Computed values

AlBNP (space group Pmm2) by DFT-LDA => atomic volume 11 Å³ per atom
Ca2MgNAs (space group P4/mmm) by DFT-LDA => atomic volume 18 Å³ per atom